Simulation summary

EAM (force field) run on tetragonal FeCo3PtNi3 (P-4m2, no. 115) finished: volume = 11.3 Å³/atom